Simulation summary

When Zn3AlGa4 [R-3m, #166] is calculated with r2SCAN+D3(BJ) (remark: doubtful: it includes the strain energy of another functional's geometry), the energy of mixing from Zn3Ga5 and Zn3Al5 in the R-3m structure is 10.10 meV/atom.

We ran DFT-LDA on Zn3Al3Ga2 [R-3m, #166] (remark: doubtful: the cell and its end members may not have kept one structure) and found that its energy of mixing from Zn3Ga5 and Zn3Al5 in the R-3m structure is 5.747 meV/atom.